Calculations on the (11-20) rhombohedral ordered Ga0.5Al0.5P0.75As0.25 surface (R3m) (3.9 Å thick film) with LDA (remark: doubtful: it includes the strain energy of another functional's geometry) yield a specific surface energy of 0.79 J/m^2.
With PBE, we obtain for the (110) tetragonal CoCuAl2 surface (P4/mmm) (10.2 Å thick film) a specific surface energy of 1.54 J/m^2.
Calculations on the (110) D03 Fe3Ga surface (4.0 Å thick film) with SevenNet-0 (machine-learned potential) yield a specific surface energy of 1.59 J/m^2.
Calculations on the (11-20) delafossite PdCoO2 surface (7.0 Å thick film) with MACE-MPA-0 (machine-learned potential) yield a specific surface energy of 0.91 J/m^2.
With PBE, we obtain for the (010) orthorhombic ZrTa surface (Cmmm) (14.3 Å thick film) (remark: doubtful: it includes the strain energy of another functional's geometry) a specific surface energy of 1.53 J/m^2.
Calculations on the (110) surface of Li2ZnGe (F-43m) (10.8 Å film) with PBE (remark: doubtful: it includes the strain energy of another functional's geometry) yield a specific surface energy of 0.63 J/m^2.
Calculations on the (001) orthorhombic GaAl2As3 surface (Immm) (22.4 Å thick film) with LDA (remark: doubtful: it includes the strain energy of another functional's geometry) yield a specific surface energy of 0.94 J/m^2.
With revPBE, we obtain for the (110) fcc nickel hydride surface (5.3 Å thick film) a specific surface energy of 1.52 J/m^2.
Calculations on the (100) orthorhombic Ni2GaSb surface (Pmn21) (7.3 Å thick film) with PBEsol yield a specific surface energy of 1.36 J/m^2.
Calculations on the (110) tetragonal Nb2SiC surface (P4/mmm) (9.7 Å thick film) with PET-OMAD-S (machine-learned potential) yield a specific surface energy of 0.48 J/m^2.
With PBE, we obtain for the (100) monoclinic Pt2Pd3 surface (C2/m) (8.1 Å thick film) a specific surface energy of 1.55 J/m^2.
With MACE-MPA-0 (machine-learned potential), we obtain for the (110) half-Heusler LiInSn surface (F-43m) (7.1 Å thick film) a specific surface energy of 0.43 J/m^2.